| Crystal | System | Theory | Remark | Segregation energy from substitutional solution in bulk ruthenium (negative when the solute is bound) [eV] |
|---|---|---|---|---|
| Ti in hcp Ru at the symmetric tilt grain boundary with boundary plane (10-11) and rotation axis [1-210] | replacing ruthenium 1.9 Å from the grain-boundary plane, one solute atom for every 0.66 nm² | r²SCAN | this method missed its lab check | -0.05 |